| crystal | symmetry | method | remark | computed band gap [eV] | experimental value |
|---|---|---|---|---|---|
| rhombohedral indium tin telluride (InSnTe) | R-3m | DFT (r2SCAN) | without spin-orbit coupling | 0.1 | - |
| SrMo2O7 | P-1 | DFT (r2SCAN) | - | 2.4 | - |
| trigonal iron indium telluride (FeIn2Te4) | P-3m1 | hybrid DFT (HSE06) | - | 0.6 | - |
| CuS2 | Pnma | hybrid DFT (HSE06) | - | 0.0 | CuS2 (pyrite, Pa-3): band gap = 0 eV (a metal, no gap) |
| triclinic barium samarium magnesium nitride (Ba2SmMgN3) | P-1 | DFT (r2SCAN) | 4f levels left out | 0.8 | - |
| hexagonal titanium iron gallium carbide (TiFe2GaC2) | P63/mmc | DFT (PBEsol) | - | 0.0 | - |
| orthorhombic K5Hg3Sn2Bi intermetallic | Cmc21 | HSE06 with spin-orbit coupling | - | 0.3 | - |
| Mg5Te4S | R3m | hybrid DFT (HSE06) | - | 2.7 | - |